| compound | symmetry | theory | result |
|---|---|---|---|
| Ni5Rh2Cu2 | C2/m | r²SCAN | mean Bader basin volume (Ni) 10.7 Å³; mean Bader basin volume (Rh) 14.7 Å³; mean Bader basin volume (Cu) 10.6 Å³ |
| tetragonal RbNa2CrO4 | I-42m | r2SCAN+U | mean Bader basin volume (Rb) 24.7 Å³; mean Bader basin volume (Na) 9.2 Å³; mean Bader basin volume (Cr) 7.8 Å³; mean Bader basin volume (O) 18.3 Å³ |